Simulation summary

crystal	system	functional	remark	result	experiment
reaction of MoF* with H* forming Mo* and HF* on Mo(111)	-	optB88-vdW//rev-vdW-DF2	the same calculation in rev-vdW-DF2 missed its lab check; the saddle is only one stage's, and another may be higher; DFT didn't follow the whole path	ETS − EIS, with the reactants adsorbed separately as the initial state 2.02 eV	-
tetragonal (P42/nmc) ZrO₂ co-doped with 9.38 at.% Sc and 9.38 at.% V (cation basis)	zero pressure, one Zr₂₆Sc₃V₃O₆₄ SQS	HSE	not checked against measurements; the tetragonal cell is distorted, and is tetragonal only on average	pseudocubic lattice parameter, shortest axis 5.043 Å; intermediate pseudocubic lattice parameter 5.096 Å; long-axis lattice parameter of the pseudocubic cell 5.212 Å	-
*SiH₄ → *SiH₃ + *H on Ru(0001) predosed with oxygen to 7.9 atoms nm⁻²	slab area 1.02 × 10⁻¹⁴ cm² per cell	harmonic transition-state theory on rev-vdW-DF2	this method missed its lab check on clean surfaces' barriers; it may split as it lands	log10 k_fwd (s⁻¹) at 200 °C 13.0; log10 k_fwd (s⁻¹) at 300 °C 13.0; log10 k_fwd (s⁻¹) at 400 °C 13.0	-
wurtzite GaN co-doped with Zn (4.17% of cation sites) and Ta (2.08% of cation sites)	zero pressure, one Ga₄₅Zn₂TaN₄₈ SQS	r2SCAN+rVV10	-	ECN(N) 4.0; average length of bonds to N 1.947 Å	-
Al(iPr-amd)Cl2 adsorbed on Al-terminated θ-CuAl2(001)	iPr-amd: N,N'-diisopropylacetamidinate	optB88-vdW//rev-vdW-DF2	the same calculation in rev-vdW-DF2 missed its lab check	adsorption energy, with more negative values meaning stronger binding -1.38 eV; formation energy with Al(s), CH₄(g), NH₃(g), HCl(g) and H₂(g) as reference species 1.26 eV	-
gas-phase reaction [TiH4]2 → 2 TiH4	-	a collision-limit estimate on r2SCAN-D4//PBE0-D3(BJ)	not checked against measurements	maximum possible log10 k∞ at 200 °C, k∞ in s⁻¹ -4.9; maximum possible log10 k∞ at 300 °C, k∞ in s⁻¹ -1.2; maximum possible log10 k∞ at 400 °C, k∞ in s⁻¹ 1.4	-
elementary step *PO → *O + *P on the Si-terminated (110) surface of Mo₃Si	-	rev-vdW-DF2	not checked against measurements	ΔE_rxn (species adsorbed separately) -0.76 eV	-
β-Si3N4(0001) with 6.0 NH2 and 6.0 NH per nm²	F atom (bonded to Ta; accepting an H bond from N; one of 5 alike) of intact adsorbed TaF5, coverage 0.67 per nm²	r2SCAN ΔSCF on r2SCAN+rVV10 geometries	not checked against measurements	F 1s XPS peak shift on the binding-energy scale (zero at F bonded to Ta in gas-phase TaF₅, with its heavy neighbor 1.88 Å away) -2.93 eV; initial-state part of the F 1s shift (relative to F bonded to Ta in gaseous TaF5, 1.88 Å from its heavy neighbour) -1.67 eV; final-state (screening) part of the F 1s shift (relative to F bonded to Ta in gaseous TaF5, 1.88 Å from its heavy neighbour) -1.26 eV	-
zircon-type ZrSiO₄	hydrogen-hydrogen pair (Hᵢ–Hᵢ), charge 0, atom: O with 1 Si at 1.62 Å and 2 Zr at 2.23 to 2.29 Å, 1.9 Å from the defect	HSE06 ΔSCF on r2SCAN geometries	such values missed their lab check	change in oxygen 1s binding energy from its perfect-crystal value -0.36 eV	-
BaTiO₃ with the perovskite structure	(001) film, -3% epitaxial strain, P4mm structure, pseudocubic cell with a ≤ b	DFT-LDA	the same calculation in r2SCAN+rVV10 missed its lab check; the cell is polar, so this may be a frozen ferroelectric's response; r2SCAN+rVV10 missed a lab check of how strain shifts anatase's soft mode	soft-mode frequency along the a axis 186 1/cm; soft TO mode frequency for E ∥ b 186 1/cm; soft TO mode frequency for E ∥ c 176 1/cm; soft-mode fraction of the ionic dielectric constant along a 0.28; fractional soft-mode contribution to ε_ion along b 0.28; soft-mode fraction of the ionic dielectric constant along c 0.43	-
MnP-type IrSi	-	HSE	not checked against measurements; the lattice has imaginary phonons at 295 K in one or more functionals	ρλ along the a axis at constant λ 84.8 ×10⁻¹⁶ Ω m²; b-axis ρ₀λ figure of merit in the constant-mean-free-path approximation 8.35 ×10⁻¹⁶ Ω m²; c-axis ρ₀λ figure of merit in the constant-mean-free-path approximation 26.6 ×10⁻¹⁶ Ω m²; ρλ averaged over directions at constant λ 17.7 ×10⁻¹⁶ Ω m²	-
isolated neutral Ni–Cu diatomic system	state: lowest found, energy reference: free atoms	scalar-relativistic r2SCAN	not checked against measurements	E_int at R = 2 Å -1.837 eV	-
amorphous In-Ga-Zn oxide (In:Ga:Zn = 1:1:2)	O atom (bonded to 2 In, 1 Ga and 1 Zn; 2.88 Å from the defect) at interstitial H (charge -1; as a hydroxyl; nearest metals Zn at 2.3 Å, Zn at 2.3 Å, Ga at 2.5 Å, Ga at 2.8 Å and In at 3.0 Å)	r²SCAN	such values missed their lab check; a learned potential made the glass; metals trap two of the electrons, and in HSE06 such forms are almost never as stable as charge +1	nuclear quadrupole coupling constant C_Q of ¹⁷O 3.29 MHz; quadrupole asymmetry parameter η 0.38	-
Cu(110) surface carrying 2.8 adsorbed fluorine atoms per nm², with no termination before adsorption	removal of one surface atom as Cu(g), periodic surface cell, 0.72 nm² in area	rev-vdW-DF2//r2SCAN+rVV10	not checked against measurements; an upper bound	energy of removal at the most favourable site found, using surface ligands where any are needed 4.02 eV	-
an adlayer of tmeda on Ni-terminated δ-Ni2Si(100) (axes b < a < c)	1.57 nm² cell, tmeda: tetramethylethylenediamine	RPBE//rev-vdW-DF2	not checked against measurements	average binding energy per adsorbate at 0.6 per nm², with negative meaning bound -0.85 eV; average binding energy per adsorbate at 1.3 per nm², with negative meaning bound -0.67 eV; average binding energy per adsorbate at 1.9 per nm², with negative meaning bound 0.16 eV; average binding energy per adsorbate at 2.5 per nm², with negative meaning bound 0.43 eV	-
CdI2-type CoBr₂	-	optB88-vdW//rev-vdW-DF2	open d shells are described poorly without a U; only collinear orders in a small cell were searched	M_tot per f.u. 3 μB; largest local moment 2.46 μB	ordered moment 2.8 μB (hexagonal, for Co, neutron diffraction)
monoclinic (P21/c) Hf0.5Zr0.5O2 with Fe on 12.5% of the cation sites and compensating vacancies on 3.12% of the O sites	stress-free, one quasi-random Hf14Zr14Fe4O62 cell	r²SCAN	not checked against measurements	pseudocubic lattice parameter, shortest axis 5.122 Å; intermediate pseudocubic lattice parameter 5.166 Å; long-axis lattice parameter of the pseudocubic cell 5.311 Å	-
polar o-phase (Pca21) HfO₂ (010) film with 6 layers of metal ions and vacuum on both sides	polar axis: c, biaxial strain: +3%, adsorbates: none	r2SCAN+rVV10	not checked against measurements; it may have no barrier to the lower form; only metastable	distance between cation planes 1 and 2, counting inward from the surface (average of top and bottom faces) 2.171 Å; distance between cation planes 2 and 3, counting inward from the surface (average of top and bottom faces) 2.646 Å; distance between cation planes 3 and 4, counting inward from the surface (average of top and bottom faces) 2.249 Å	-
Al-doped polar orthorhombic HfO₂ (Pca2₁) with Al on 6.25% of cation sites and charge-compensating vacancies on 1.56% of O sites	(111) film, equibiaxial strain +2%, one SQS realization, cell contents Hf₃₀Al₂O₆₃	r2SCAN+rVV10	-	mean Bader charge on Al atoms 2.60 e; mean Bader charge on Hf atoms 2.73 e; mean Bader charge on O atoms -1.38 e	-
gaseous TaCl5(C2H4)	name: pentachloro(ethylene)tantalum	ωB97M-V//ωB97X-D3(BJ)	-	C 2p contribution to the hole orbital after ionisation without geometry relaxation 52 %; Cl 3p contribution to the hole orbital after ionisation without geometry relaxation 45 %; √⟨r²⟩ of the orbital emptied upon vertical ionization 2.3 Å	-
aqueous Si–Si hydrolysis of the silicon model cluster Si(SiH₃)₂(OH)–SiH₃	+4 explicit H2O, pure H2O, associative	PBE0-D3(BJ)/SMD//B3LYP-D4	this method missed its lab check; in ωB97M-V/SMD it lies below a neighboring minimum, so is no barrier from that side	free energy of the hydrogen-transfer transition state TS2 with respect to the isolated reactants at 25 °C 94.6 kJ/mol; Gibbs energy ΔG of the 2-fold H-transfer transition state TS4 referenced to the separate reactants at 25 °C 87.7 kJ/mol	-
hydroxylated β-Ga2O3(010), with 5.8 terminal OH and 5.8 bridging OH per nm², after replacing 5.8 OH per nm² by Cl	1.37 nm² cell	r2SCAN+rVV10	from a provisional projection	mean ICOHP in the starting surface of the gallium–oxygen back bonds that remain intact, surface Ga subsequently bonded to 1 added Cl -5.33 eV; mean ICOHP of the intact Ga–O back bonds after modification, for surface Ga bonded to 1 added Cl -5.37 eV	-
(3-dimethylaminopropyl)dimethylindium adsorbed on fluorinated bixbyite In2O3(111), with 10.1 F per nm²	coverage 0.56 per nm², reacted: split into InC2H6 (on F and O) and C5H12N (on O), 1 In-C and 1 In-N bonds opened	r2SCAN+rVV10	not checked against measurements; electrons probably enter the slab's conduction band, so it's sensitive to the cell and method; one of several forms of this termination; other products may be lower	E_ads for reactive adsorption from the gas phase (negative if exothermic) -2.02 eV	-
Cu₂O(100) slab with 5.6 bridge-bonded OH per nm² (native Cu oxide model)	tricarbonyl(trimethylenemethane)ruthenium adsorbed, 10 Pa gas pressure, 1.43 nm² cell	transition-state theory on r2SCAN+rVV10	not checked against measurements	log10 of the equilibrium site occupancy (fraction of sites) by the intact molecule at 250 °C, neglecting reactions -6.9	-